r2SCAN meta-GGA predicts that Mg6CuIn3 (space group P21/m, #11) has a Bader partial charge averaged over Mg sites of 1.32 e, a Bader partial charge averaged over Cu sites of -2.65 e and a Bader partial charge averaged over In sites of -1.76 e. r2SCAN+rVV10 predicts that La4OsBr4 (space group C2/c, #15) has a Bader partial charge averaged over La sites of 1.39 e, a Bader partial charge averaged over Os sites of -2.44 e and a Bader partial charge averaged over Br sites of -0.78 e. r2SCAN meta-GGA gives MgTaZn2 (space group P4/mmm, #123) a Bader partial charge averaged over Mg sites of 1.53 e, a Bader partial charge averaged over Ta sites of 0.54 e and a Bader partial charge averaged over Zn sites of -1.04 e. r2SCAN meta-GGA gives V6Mo5Ru (space group Immm, #71) a Bader partial charge averaged over V sites of 0.73 e, a Bader partial charge averaged over Mo sites of -0.59 e and a Bader partial charge averaged over Ru sites of -1.42 e. r2SCAN+U gives La2FeAlO6 (space group R-3, #148) a Bader partial charge averaged over La sites of 2.15 e, a Bader partial charge averaged over Fe sites of 1.91 e, a Bader partial charge averaged over Al sites of 2.59 e and a Bader partial charge averaged over O sites of -1.47 e. r2SCAN meta-GGA predicts that Y2MgRh3Ge4 (space group P-4m2, #115) has a Bader partial charge averaged over Y sites of 1.76 e, a Bader partial charge averaged over Mg sites of 1.57 e, a Bader partial charge averaged over Rh sites of -1.12 e and a Bader partial charge averaged over Ge sites of -0.43 e. r2SCAN meta-GGA gives IrZn8Ga2 (space group C2/m, #12) a Bader partial charge averaged over Ir sites of -1.29 e, a Bader partial charge averaged over Zn sites of 0.15 e and a Bader partial charge averaged over Ga sites of 0.05 e. r2SCAN+U predicts that BaFe2O(BO3)2 (space group R32, #155) has a Bader partial charge averaged over Ba sites of 1.68 e, a Bader partial charge averaged over Fe sites of 1.89 e, a Bader partial charge averaged over B sites of 2.42 e and a Bader partial charge averaged over O sites of -1.47 e. r2SCAN+rVV10 gives Rb2NaInBi2 (space group Ibam, #72) a Bader partial charge averaged over Rb sites of 0.72 e, a Bader partial charge averaged over Na sites of 0.78 e, a Bader partial charge averaged over In sites of 0.29 e and a Bader partial charge averaged over Bi sites of -1.26 e. r2SCAN meta-GGA predicts that MnIrPdAl (space group I-4m2) has a Bader partial charge averaged over Mn sites of 0.91 e, a Bader partial charge averaged over Ir sites of -1.97 e, a Bader partial charge averaged over Pd sites of -0.94 e and a Bader partial charge averaged over Al sites of 2.00 e. r2SCAN meta-GGA gives La2Pd2Pt6P (space group Amm2, #38) a Bader partial charge averaged over La sites of 1.75 e, a Bader partial charge averaged over Pd sites of -0.16 e, a Bader partial charge averaged over Pt sites of -0.54 e and a Bader partial charge averaged over P sites of 0.09 e. r2SCAN meta-GGA predicts that ZrCd (space group P4/nmm, #129) has a Bader partial charge averaged over Zr sites of 0.46 e and a Bader partial charge averaged over Cd sites of -0.46 e. r2SCAN meta-GGA predicts that InZrTaO6 (space group P-31c, #163) has a Bader partial charge averaged over In sites of 2.06 e, a Bader partial charge averaged over Zr sites of 2.66 e, a Bader partial charge averaged over Ta sites of 3.00 e and a Bader partial charge averaged over O sites of -1.29 e. r2SCAN meta-GGA predicts that Na5ReO6 (space group C2/m, #12) has a Bader partial charge averaged over Na sites of 0.87 e, a Bader partial charge averaged over Re sites of 3.09 e and a Bader partial charge averaged over O sites of -1.24 e. r2SCAN meta-GGA gives PdPtAu (space group C2/m, #12) a Bader partial charge averaged over Pd sites of 0.12 e, a Bader partial charge averaged over Pt sites of -0.09 e and a Bader partial charge averaged over Au sites of -0.03 e. r2SCAN meta-GGA gives La2MnPt4Sb3 (space group P-4m2) a Bader partial charge averaged over La sites of 1.63 e, a Bader partial charge averaged over Mn sites of 0.80 e, a Bader partial charge averaged over Pt sites of -1.22 e and a Bader partial charge averaged over Sb sites of 0.27 e. r2SCAN+rVV10 predicts that BiIn2SnTe4 (space group P2/m, #10) has a Bader partial charge averaged over Bi sites of 0.69 e, a Bader partial charge averaged over In sites of 0.62 e, a Bader partial charge averaged over Sn sites of 0.67 e and a Bader partial charge averaged over Te sites of -0.65 e. r2SCAN+U gives Cu3RuF8 (space group P21, #4) a Bader partial charge averaged over Cu sites of 1.22 e, a Bader partial charge averaged over Ru sites of 1.84 e and a Bader partial charge averaged over F sites of -0.69 e. r2SCAN meta-GGA predicts that Ba2RhTaO6 (space group Fm-3m, #225) has a Bader partial charge averaged over Ba sites of 1.59 e, a Bader partial charge averaged over Rh sites of 1.43 e, a Bader partial charge averaged over Ta sites of 2.92 e and a Bader partial charge averaged over O sites of -1.25 e. r2SCAN meta-GGA gives Sr2Zn3Al (space group Cm) a Bader partial charge averaged over Sr sites of 1.31 e, a Bader partial charge averaged over Zn sites of -0.79 e and a Bader partial charge averaged over Al sites of -0.24 e. r2SCAN meta-GGA gives Zr3Ir2CuZnAl2 (space group Amm2, #38) a Bader partial charge averaged over Zr sites of 1.66 e, a Bader partial charge averaged over Ir sites of -2.66 e, a Bader partial charge averaged over Cu sites of -1.98 e, a Bader partial charge averaged over Zn sites of -0.21 e and a Bader partial charge averaged over Al sites of 1.26 e. r2SCAN meta-GGA gives Rh2HfGa (space group P4/mmm, #123) a Bader partial charge averaged over Rh sites of -1.00 e, a Bader partial charge averaged over Hf sites of 1.76 e and a Bader partial charge averaged over Ga sites of 0.25 e. r2SCAN meta-GGA gives Mg7Zn5 (space group C2/m, #12) a Bader partial charge averaged over Mg sites of 1.41 e and a Bader partial charge averaged over Zn sites of -1.98 e. r2SCAN meta-GGA predicts that Pd2SnAs (space group P21/c, #14) has a Bader partial charge averaged over Pd sites of -0.32 e, a Bader partial charge averaged over Sn sites of 0.64 e and a Bader partial charge averaged over As sites of 0.00 e.